DFT results

| Formula | Space group | System | Functional | Remark | Result |
|---|---|---|---|---|---|
| 3C-SiC | F-43m | Ge_C | HSE06 hybrid DFT | - | distance from the Ge atom to its nearest neighbour, Si (charge +2) 2.20 Å; displacement of the Ge atom from the lattice site (charge +2) 0.04 Å; distance from the Ge atom to its nearest neighbour, Si (charge +1) 2.18 Å; displacement of the Ge atom from the lattice site (charge +1) 0.05 Å |
| non-crystalline SiO₂ carrying 4.1 OH per nm² of surface | - | C atom (in C11H24HfN3; bonded to 3 H and N; one of 6 alike) of reacted HfCp(NMe2)3 (turned into C11H24HfN3 (with H from the slab, on O)), coverage 0.69 per nm² | PBEsol ΔSCF on r²SCAN+rVV10 geometries | its lab check passed, but had no case like this; one small patch, and a learned potential made the glass; the surface is metastable, as it has a lower form; other products may be lower | core-level C 1s binding energy (from the vacuum level of the adsorbate-free surface, calibrated to one measured line) 290.39 eV |
| atomic Cl on the Si-terminated tetragonal MoSi2(112) surface | - | 1.2 Cl atoms/nm², most stable site | r²SCAN+rVV10 on rescaled rev-vdW-DF2 geometries | the same calculation in rev-vdW-DF2 missed its lab check on pure metals | adsorption energy (Cl taken from gaseous HCl minus ½ H2, negative if exothermic) -1.60 eV |
| gaseous GeF4(NCMe) | - | name: (acetonitrile)tetrafluorogermanium | ωB97M-V//ωB97X-D3(BJ) | - | N 2p share of the orbital emptied by vertical ionization 34 %; F 2p share of the orbital emptied by vertical ionization 31 %; C 2p share of the orbital emptied by vertical ionization 27 %; H 1s share of the orbital emptied by vertical ionization 6 %; root-mean-square radius of the orbital emptied by vertical ionization 2.1 Å |
| orthorhombic TiSi | Pnma | Cu_Ti | r²SCAN + defect scattering theory | not checked against measurements; only the initial slope, as a whole at.% may add far less | residual resistivity in the dilute limit (averaged over directions) 120 μΩ cm per at.%; residual resistivity in the dilute limit (along a) 128 μΩ cm per at.%; residual resistivity in the dilute limit (along b) 115 μΩ cm per at.%; residual resistivity in the dilute limit (along c) 117 μΩ cm per at.% |
| bare W(110) | - | dimethylbis(methylcyclopentadienyl)hafnium adsorbed, 1.13 nm² cell | transition-state theory on r²SCAN+rVV10 | crowded by its periodic images; the adsorbed molecule has a nearly broken bond | Arrhenius activation energy of molecular desorption (250 °C) 3.01 eV; log10 of the prefactor of molecular desorption in s⁻¹ (250 °C) 20.4; log10 of the rate constant of molecular desorption in s⁻¹ (150 °C) -15.4; log10 of the rate constant of molecular desorption in s⁻¹ (250 °C) -8.5; log10 of the rate constant of molecular desorption in s⁻¹ (350 °C) -3.9; log10 of the rate constant of molecular desorption in s⁻¹ (450 °C) -0.6 |
| cubic Y₃Ni₆Al₂ | Im-3m | r2SCAN structure | HSE06 hybrid DFT | - | product ρλ of resistivity and mean free path (constant mean free path) 27.1 ×10⁻¹⁶ Ω m² |
| normal O site near the interface of an amorphous HfO₂ film on amorphous InGaZnO₄ | - | 0.7 Å into the amorphous HfO2 from interface 2, total charge +1, reaction: O-H → H on another O, sought towards the channel's middle | HSE06 hybrid DFT | one path at one site in one model; not checked against measurements | reverse barrier 0.67 eV |